Formula	Symmetry	Theory	Density [g/cm³]
TmAlO$_{3}$ (thulium aluminum oxide)	P6$_{3}$/mmc	DFT-PBEsol	7.18